First-principles data

AlH(N(CH3)2)2* → AlH(N(CH3)2)* + N(CH3)2* step on RuAl(110) (Al/Ru termination); harmonic transition-state theory on r2SCAN+rVV10//rev-vdW-DF2 (remark: the same calculation in rev-vdW-DF2 missed its lab check on barriers; the slab's lower magnetic state isn't used); 200 °C forward rate constant, log10(k/s⁻¹): 7.2; 300 °C forward rate constant, log10(k/s⁻¹): 8.4; 400 °C forward rate constant, log10(k/s⁻¹): 9.3; log10 of the reverse rate constant in s⁻¹ at 300 °C, per site at unit coverages: 10.2; log10 of the probability of reaction per surface impingement from the gas at 300 °C: 0.0